formula; space group; case; theory; remark; result
PtAu₃; No. 187; point defect Pd(Pt), site fraction 1/9; r2SCAN; doubtful; density of states within about 0.4 eV of the Fermi level 0.406 states/eV per atom
PbSn₃Te₄; No. 65; point defect As(Te) (next to 2 Pb and 4 Sn), site fraction 1/16; rev-vdW-DF2; -; substitution energy 0.89 eV
PbSn₄SeTe₄; No. 139; -; PBEsol; -; formation energy -0.33 eV per atom
BaSr₂Zn; No. 123; (110)-oriented surface, d_slab = 5.6 Å; optB88-vdW; doubtful: it includes the strain energy of another functional's geometry; surface energy 0.64 J/m²
Cs2PoCl2Br4; I4/mmm; -; PBEsol; -; "shear modulus (Hill average) 5.98 GPa; Young's modulus (Hill average) 15.14 GPa; elastic constant C11 20.22 GPa; elastic constant C12 5.51 GPa; elastic constant C13 7.22 GPa"
Sr₂AuAl; No. 160; (112̄0)-oriented surface, d_slab = 4.5 Å; PBEsol; -; calculated band gap 0.00 eV
WRuB4; P-6m2; -; PET-MAD-S 1.6 (machine-learned potential); -; "shear modulus (Hill average) 200.7 GPa; Young's modulus (Hill average) 481.3 GPa; elastic constant C11 478.0 GPa; elastic constant C12 125.1 GPa; elastic constant C13 114.0 GPa; elastic constant C33 791.6 GPa"
MoNiAu₂; No. 99; (110)-oriented surface, d_slab = 3.9 Å; HSE12; -; density of states within about 0.2 eV of the Fermi level 0.171 states/eV per atom
Cr2Se2ClI; Pmm2; -; HSEsol; doubtful; mean electron effective mass 0.61 electron masses
MgTiFe₄; No. 216; point defect Ag(Mg), site fraction 1/4; r2SCAN; doubtful; "lattice constant a 6.887 Å; mean distance from the doped site to its 16 nearest neighbours 2.905 Å; change in volume per atom -0.052 %"
ordered Sc₀.₇₅In₀.₂₅N; No. 59; (001)-oriented surface, d_slab = 12.7 Å; r2SCAN+D3(BJ)-ATM+SOC; -; surface energy 2.17 J/m²
CuAg₅ZnO₈; No. 71; -; MACE-MPA-0 (machine-learned potential); -; volume 15.5 Å³ per atom